Within r2SCAN on HSE06 geometries, Pd at a substitutional site in cubic diamond (C) (charge +1, spin 1/2, about C3v symmetry, nucleus: C with 4 C at 1.52 to 1.54 Å, 3.64 Å from the atom with the most spin, mean of 3 alike) (remark: in a test radical the isotropic part was over 25% off the all-electron value) is found to have a ¹³C isotropic hyperfine parameter a_iso of 10.0 MHz and an axial component b of the carbon-13 hyperfine tensor (A∥ = a + 2b) of 1.54 MHz.
The complex formed by a Mg substitutional on Si and a Mg substitutional on Si in 4H-SiC (4H polytype, charge 0, spin 2, on the hexagonal site of Si and the quasi-cubic site of Si, about C1 symmetry, nucleus: C with 3 Si at 1.84 to 1.86 Å and 1 Mg at 2.15 Å, 3.47 Å from the atom with the most spin, mean of 3 alike) was studied in HSE06 (remark: a state with opposed spins is lower; the ground state is unsure), where its ¹³C isotropic hyperfine parameter a_iso equals 10.6 MHz, its axial component b of the carbon-13 hyperfine tensor (A∥ = a + 2b) equals 11.9 MHz, its ∫(ρ↑ − ρ↓) dV over the atom's Voronoi cell equals 0.503 electrons, its net s-electron spin within the atom's projector augmented-wave sphere equals 0.015 electrons and its p-projected spin magnetization within the atom's PAW sphere equals 0.273 electrons.